formula, symmetry, case, functional, surface formation energy [J m⁻²]
D019 WCo3, P63/mmc, (10-11) surface, r2SCAN, 3.15